DFT results

According to rev-vdW-DF2, NH2NH on CH2CHCH2-precovered Rh(111) (3.0 CH2CHCH2/nm²) (simulation cell of 1.01 nm² in the surface plane) has a net Bader charge on the adsorbate of -0.20 e, a work function change on adsorption of -0.51 eV and a highest harmonic wavenumber of the adsorbate of 3346 cm-1.
At the transition-state theory on r²SCAN+rVV10 level, the reaction Si-H* + SiH3Me → Si-SiH2Me* + H2 (SiH3Me = methylsilane) on Si0.5Ge0.5(100)-(2×1) slab with one H adsorbed on each atom of the surface dimers (1.22 nm² periodic slab, gas held at 10 Pa) (remark: this method missed its lab check on sticking probabilities; one random arrangement of the alloy; other bonds change too; with estimated vibrations) shows a log10 of the net rate per site in s⁻¹, ignoring competing reactions (150 °C) of -22.9, a log10 of the net rate per site in s⁻¹, ignoring competing reactions (250 °C) of -18.3, a log10 of the net rate per site in s⁻¹, ignoring competing reactions (350 °C) of -15.1 and a log10 of the net rate per site in s⁻¹, ignoring competing reactions (450 °C) of -12.8.
According to rev-vdW-DF2, CH2NH* dissociation to CH2* + NH* on β-Mo2N(001) (Mo/N termination) has a C-N distance in the transition state (breaking bond) of 1.95 Å, a magnitude of the transition state's imaginary frequency (rigid slab) of 453 cm-1, a net Bader charge on the adsorbate in the transition state of -0.99 e and a zero-point correction to the forward barrier of -0.06 eV.
According to PBEsol on HSE06 geometries, an aluminum–zinc defect pair (Al_Si–Zn_Si) in Si-I (charge 0, spin 1/2, about Cs symmetry, nucleus: Si with 3 Si at 2.32 to 2.37 Å and 1 Zn at 2.39 Å, with the most spin, mean of 2 alike) (remark: the cell is far too small for this state; the isotropic part lacks core polarization) has an isotropic ²⁹Si hyperfine coupling a of -23.3 MHz and an axial ²⁹Si hyperfine coupling b (A∥ = a + 2b) of -10.5 MHz.
According to ωB97M-V//ωB97X-D3(BJ), the gas-phase dissociation TiF4(py)⁻ (in loosely held pieces) → TiF3(py) + F⁻ (py: pyridine) (remark: not checked against measurements) has a dissociation energy at 0 K of 3.19 eV.
At the r²SCAN level, an added hydrogen atom in amorphous W2N (individual cell, highest-lying saddle on the easiest path for long-range transport, local environment: W at 1.77, 1.83, 1.86 Å) (remark: a learned potential made the glass) shows a Bader charge of H of -0.50 e, a rough partial volume of H of 2.1 Å³ and a largest displacement of a host atom (one of W) of 0.54 Å.
According to transition-state theory with Eckart tunneling on ωB97M-V//ωB97X-D3(BJ), the gas-phase silylation Ru(EtCp)2 + SiH4 → Ru(EtCp)(SiH3) + EtCpH (EtCpH: 1-ethylcyclopentadiene) (remark: not checked against measurements; in ωB97M-V at 300 °C it's limited by the products' separation, so only an upper bound) has a log10 of the rate constant in cm³ molecule⁻¹ s⁻¹ (100 °C, high-pressure limit) of -48.1, a log10 of the rate constant in cm³ molecule⁻¹ s⁻¹ (200 °C, high-pressure limit) of -39.1, a log10 of the rate constant in cm³ molecule⁻¹ s⁻¹ (300 °C, high-pressure limit) of -33.2 and a log10 of the rate constant in cm³ molecule⁻¹ s⁻¹ (400 °C, high-pressure limit) of -29.1.
According to r²SCAN with a full core hole, an O atom (neighbours Zn at 1.94 Å (which has 4 O), In at 2.05 Å (5 O), In at 2.06 Å (5 O)) in a-InGaZnO4 (cooling rate 270 K/ps) (defect-free, melt-quenched sample 2, broadened by 1 eV, energy scale aligned to the experimental peak of ZnO) (remark: such values missed their lab check; a learned potential made the glass) has an onset of the O K-edge absorption (where the cross-section reaches 0.25 Mb) of 531.09 eV, a centroid of the O K-edge absorption (over 528 to 548 eV) of 538.65 eV, a peak energy of the O K-edge absorption (1st of 4 peaks) of 533.1 eV, a peak energy of the O K-edge absorption (2nd of 4 peaks) of 536.3 eV, a peak energy of the O K-edge absorption (3rd of 4 peaks) of 544.9 eV and a peak energy of the O K-edge absorption (4th of 4 peaks) of 547.0 eV.
At the r²SCAN+rVV10 level, polar o-phase (Pca21) ZrO2 containing uncompensated O vacancies at a site concentration of 3.12% (no external stress, supercell composition Zr32O62) (remark: not checked against measurements) shows a Hill bulk modulus of 202 GPa and a Hill shear modulus of 106 GPa.
According to HSE06-D3(BJ)//r²SCAN+rVV10, the reaction SiMe2(NMe2)2 → SiMe2(NMe2)* + NMe2* (SiMe2(NMe2)2 = bis(dimethylamino)dimethylsilane) on amorphous Al2O3 with 7.2 OH/nm² (lateral cell area: 1.11 nm²) (remark: not checked against measurements; a product has no bond to the surface, and might desorb; one patch of a glass that a learned potential made; other bonds change too; the slab has a lower form) has a reaction energy (from the separated reactants to the adsorbed products, with the surface annealed) of -1.59 eV.
At the ωB97M-V//ωB97X-D3(BJ) level, the gas-phase dissociative electron attachment e⁻ + Mo(NtBu)Me → MoMe + NtBu⁻ (remark: not checked against measurements) shows a thermochemical threshold energy at 0 K of 3.84 eV.
At the r²SCAN level, Co on Mg's site in MgO (Fm-3m) (in its lowest form at each charge) (remark: the supercell may bias an open shell's anisotropy; not checked against measurements) shows a slope of the formation energy with tensile biaxial strain in the (001) plane (charge -1, Fermi level at the valence band top) of -46 meV/% and a slope of the formation energy with tensile strain under uniaxial stress along [110] (charge -1, Fermi level at the valence band top) of -22 meV/%.
At the LAK + defect scattering theory level, a titanium vacancy in Si3Ti5 (#193) (6g Wyckoff site of Ti) (remark: not checked against measurements; only the initial slope, as a whole at.% may add far less) shows a residual resistivity in the dilute limit (averaged over directions) of 65.1 μΩ cm per at.%.
At the rev-vdW-DF2 level, CHCHC* → CHC* + CH* on N/Ti-terminated TiN(100) (remark: this method missed its lab check) shows an activation barrier from the adsorbed reactant of 1.78 eV.
According to r²SCAN with HSE06 band edges, a ruthenium substitutional on scandium in Al7N8Sc (#8) (ordered alloy, under the most favorable growth conditions for the defect, Δμ_Ru = 0 eV and Δμ_Sc = -3.33 eV relative to the elemental phases) (remark: the host itself is unstable; the chemical potentials are unsure; not checked against measurements) has a formation energy with Fermi level at valence band top (charge +2) of -1.29 eV, a formation energy with Fermi level at valence band top (charge +1) of 0.06 eV, a formation energy with Fermi level at valence band top (charge 0) of 3.28 eV, a formation energy with Fermi level at valence band top (charge -1) of 7.17 eV, a formation energy with Fermi level at valence band top (charge -2) of 11.57 eV and a formation energy with Fermi level in mid gap of 2.73 eV.
According to harmonic transition-state theory on rev-vdW-DF2, the reaction MoHCp(CO)2* → MoCp(CO)2* + H* on Mo(110) (remark: this method missed its lab check on barriers) has a log10 of the forward rate constant in s⁻¹ (200 °C) of 12.9, a log10 of the forward rate constant in s⁻¹ (300 °C) of 13.0, a log10 of the forward rate constant in s⁻¹ (400 °C) of 13.0 and a log10 of the backward rate constant in s⁻¹ (300 °C, per site at unit coverages) of 9.3.